DFT results

lone scandium atom on a free-standing one-layer 1T-HfS2 membrane with one missing S atom in the top face, as adsorbed, bottom-side approach by r²SCAN+rVV10 (remark: the spin state depends on the k-mesh) => Hirshfeld atomic spin moment, Sc 0.37 Bohr magnetons, spin moment of the whole cell (N↑ − N↓) 3 Bohr magnetons
clean Cu(111), reaction SiH3* → SiH2* + H* (further dissociation; following SiH4 → SiH3* + H*; the grafted Si is bonded to three Cu of the surface), 0.88 nm² simulation cell by rev-vdW-DF2//r²SCAN+rVV10 (remark: not checked against measurements) => barrier height 0.38 eV, activation energy of the reverse reaction 0.13 eV
the aqueous cleavage of the Si-F bond of Si(OH)3-F by water, 6 further explicit waters, in pure water, associative path by ωB97M-V/C-PCM//B3LYP-D4 (remark: this method missed its lab check) => complexation free energy at 25 °C (reactant complex minus separated reactants) 1.8 kJ/mol, activation free energy from the separated reactants to the first transition state (Si–O bond formation) at 25 °C 36.9 kJ/mol, Gibbs free energy of the first intermediate (adduct) relative to the separated reactants at 25 °C 32.8 kJ/mol, G(INT2, adduct) − G(separated reactants) at 25 °C 53.3 kJ/mol, TS3 free energy vs. free reactants (Si-F bond rupture, 25 °C) 72.8 kJ/mol, ΔG of the product complex vs. separated reactants (25 °C) 32.1 kJ/mol
Al2O3 on As-terminated In0.5Ga0.5As(001), As dangling bond (backed by one Al, one Ga and one In) (charge +1; 1.1 Å into the In0.5Ga0.5As from the interface; nearest its centre are As at 0.0 Å, Al at 2.5 Å and Ga at 2.5 Å) in a stack by PBEsol on HSE06 geometries (remark: atoms' shifts narrowly missed their lab check; one small model of the interface; the alloy is an ordered stand-in) => mean defect-induced chemical shift of the oxygen 1s binding energy (initial state, 2 atoms at 3.6 Å from the defect centre) 0.20 eV, initial-state contribution to the defect-induced As 3d binding-energy shift of an atom 3.8 Å from the defect's center 0.15 eV, initial-state contribution to the defect-induced O 1s binding-energy shift of an atom 3.9 Å from the defect's center 0.13 eV, initial-state contribution to the defect-induced Al 2p binding-energy shift of an atom 3.9 Å from the defect's center 0.03 eV, initial-state contribution to the defect-induced O 1s binding-energy shift of an atom 4.0 Å from the defect's center 0.26 eV, initial-state contribution to the defect-induced As 3d binding-energy shift of an atom 4.0 Å from the defect's center 0.16 eV